Computed values

The reaction [C4H9S]* + HfCp(NMe2)3 → NMe2* + [C4H9S]Hf(C5H5)(NMe2)2 (HfCp(NMe2)3 = (cyclopentadienyl)tris(dimethylamido)hafnium) at a full inhibitor layer of butanethiol (bound by BuSH + OH* → C4H9S* + H2O; 3.3 per nm²), less one molecule per cell, on non-crystalline HfO₂ with 6.7 surface OH groups per square nanometer (lateral cell area: 1.19 nm²) was studied in r²SCAN+rVV10 (remark: not checked against measurements; one patch of a glass that a learned potential made; the separated products may be too high), where its reaction energy (from the separated reactants to the separated products) equals 1.37 eV.
Within ωB97M-V//ωB97X-D3(BJ), gaseous Mo(iPrCp)H2⁻ (quintet, anion of: dihydrido(isopropylcyclopentadienyl)molybdenum) (remark: the singlet is spin-contaminated, so the true gap may differ much; a ground state's spin is unsure) is found to have an electronic energy of the singlet relative to the quintet of 0.30 eV.
The etch step (*N)2(*NH)Si(NH2) + HI(g) → (*N)2(*NH)SiI + NH3(g) (HI replacing NH2) on β-Si₃N₄(0001) passivated by 6.0 NH₂ and 6.0 NH per nm² (lateral cell area of 1.50 nm²) was studied in rev-vdW-DF2//r²SCAN+rVV10 (remark: r2SCAN+rVV10 missed its lab check on barriers; a higher saddle may lie on the way; the saddle covers only a later part of the step; the saddle may be that of another motion), where its activation barrier (from the start of the path) equals 1.79 eV and its transition-state energy (relative to the separated reactants) equals 0.67 eV.
Within DFT (r2SCAN), an O atom (bonded to 3 In and 1 Zn; to 3 In without the defect; 3.64 Å from the defect) at interstitial H (charge -1; as a hydroxyl; nearest metals In at 2.4 Å, In at 2.6 Å, In at 2.6 Å, In at 2.9 Å and In at 3.0 Å) in amorphous In-Zn mixed oxide with a molar In-to-Zn ratio of 5:1 (remark: such values missed their lab check; a learned potential made the glass; it may ionize in a larger cell; metals trap two of the electrons, and in HSE06 such forms are almost never as stable as charge +1; includes a lasting rearrangement of the glass) is found to have a quadrupole coupling C_Q of ¹⁷O of 3.44 MHz and a field-gradient asymmetry η of 0.24.
Within ωB97M-V/SMD//B3LYP-D4, Ge-H bond cleavage in Ge(SiH₃)F₂-H (SiGe cluster model) by aqueous HF₂⁻ (3 extra explicit H2O, [etchant] = 1 M, associative pathway) (remark: this method missed its lab check; ωB97M-V's barriers for Ge and SiGe are far above those from measured etch rates) is found to have a gas-phase electronic part of the Gibbs energy barrier at 25 °C of 16.3 kJ/mol, a continuum solvation part of the Gibbs energy barrier at 25 °C of 27.6 kJ/mol, a zero-point part of the Gibbs energy barrier at 25 °C of 4.0 kJ/mol, a thermal enthalpy part of the Gibbs energy barrier at 25 °C of -1.2 kJ/mol and an entropic (-TΔS) part of the Gibbs energy barrier at 25 °C of 57.1 kJ/mol.
Within RPBE//rev-vdW-DF2, the reaction Ti(C2H4)(CH3)Cl2* → Ti(CH3)Cl2* + C2H4* on Al-terminated Al3Ti(110) (remark: this method puts whole depositions too far uphill) is found to have a reaction energy (each species adsorbed separately) of 0.39 eV.
Within G₀W₀@r²SCAN + r²SCAN+rVV10 relaxation energies, a Cu_Al center in AlIn₃As₄ [P4̄3m, cubic] (chemically ordered alloy) (remark: spin-orbit coupling matters here, and is left out; less sure for a partly filled d or f shell; not converged with the cell's size; not checked against measurements) is found to have a transition level above valence band (-1/-2) of 0.72 eV.
Within rev-vdW-DF2, a layer of Br(ads) on N-terminated ε-TaN(101̄1) (simulation cell of 1.12 nm² in the surface plane) is found to have a work function (0.9 per nm²) of 4.42 eV, a mean Bader charge per adsorbate (0.9 per nm²) of -0.57 e, a work function (1.8 per nm²) of 4.49 eV, a mean Bader charge per adsorbate (1.8 per nm²) of -0.56 e, a work function (3.6 per nm²) of 4.62 eV and a mean Bader charge per adsorbate (3.6 per nm²) of -0.56 e.
zinc blende AlN with Ca on 8.33% of the cation sites and Ge on 8.33% of the cation sites (stress-free, one quasi-random Al40Ca4Ge4N48 cell) was studied in DFT (r2SCAN) (remark: not checked against measurements), where its lattice constant a equals 4.445 Å.
An O atom (bonded to 3 In and 1 Zn; 2.70 Å from the defect) at interstitial H (charge +1; as a hydroxyl; nearest metals Zn at 2.4 Å, Zn at 2.5 Å, In at 2.6 Å, In at 2.8 Å and Ga at 3.3 Å) in amorphous InGaZnO₄ generated with a cooling rate of 3 K/ps was studied in LAK on r²SCAN geometries (remark: such values missed their lab check; a learned potential made the glass), where its quadrupole coupling C_Q of ¹⁷O equals -1.98 MHz.
A C atom (bonded to 3 H and C) of intact adsorbed BuSH on 0.25 ML O(hcp)/Ru(0001)-(2×2) (θ = 0.99 nm⁻²) was studied in r²SCAN on r²SCAN+rVV10 geometries, where its Bader charge of C (ground state) equals 0.01 e, its Bader charge of C (with the core hole, counting its charge) equals -1.12 e and its adsorbate's gain of Bader electrons with the core hole (which overstates the charge transfer) equals 0.34.
Vacancy-mediated Ag diffusion in Zr [P6₃/mmc, hexagonal] (on the Zr sublattice, in a pair with one Zr vacancy) was studied in DFT (r2SCAN), where its magnetic moment of Ag (at the transition state) equals 0.0 μB, its relaxation volume (at the transition state) equals -13.8 Å³ and its shortest Ag-Zr distance (at the transition state) equals 2.79 Å.
Within LAK on r²SCAN geometries, an O atom (bonded to 3 In; 3.95 Å from the defect) at interstitial H (charge -1; as a hydroxyl; nearest metals Zn at 2.3 Å, Ga at 2.4 Å, In at 2.6 Å, In at 2.6 Å and In at 2.9 Å) in amorphous indium gallium zinc oxide with an atomic ratio of In:Ga:Zn = 10:1:1 (remark: such values missed their lab check; a learned potential made the glass; it may ionize in a larger cell; metals trap two of the electrons, and in HSE06 such forms are almost never as stable as charge +1; includes a lasting rearrangement of the glass) is found to have a quadrupole coupling C_Q of ¹⁷O of 4.65 MHz.
hydrogen interstitial defect in amorphous In-Ga-Zn oxide of metal composition In:Ga:Zn = 1:1:2 was studied in DFT (r2SCAN) (remark: a learned potential made the glass; not checked against measurements; some of its traps are shallow in r2SCAN, and may ionise in a larger cell), where its standard deviation over sites of the energy as a hydroxyl beside two trapped electrons less that as a hydride (charge -1) equals 0.32 eV.
The initial uptake of tetraisopropoxohafnium after the inhibitor acetic acid (100 Pa; a full layer wherever it stays) on uncovered W(110) vs. NH₂/NH-terminated amorphous Si₃N₄ (4.3 and 4.3 per nm² respectively) (precursor supplied at 10 Pa) was studied in transition-state theory on optB88-vdW//r²SCAN+rVV10 (no better than guessing on published processes) (remark: r2SCAN+rVV10 missed its lab check on sticking probabilities; first steps on ideal surfaces, not a film's selectivity; one patch of a glass that a learned potential made; the slab has a lower form; this approach missed its lab check on selectivity; uptake on W(110) is rough), where its log10 of the uptake rate on W(110) over that on Si3N4 (150 °C) equals -35.0, its log10 of the uptake rate on W(110) over that on Si3N4 (250 °C) equals -28.3 and its log10 of the uptake rate on W(110) over that on Si3N4 (350 °C) equals -23.7.
O diffusion along the Σ9 (114)[1-10] symmetric tilt grain boundary in bcc Mo was studied in DFT (r2SCAN) (remark: this method missed its lab check), where its migration barrier of the interstitial O (along [1-10]) equals 0.89 eV and its migration barrier of the interstitial O (along [22-1]) equals 2.39 eV.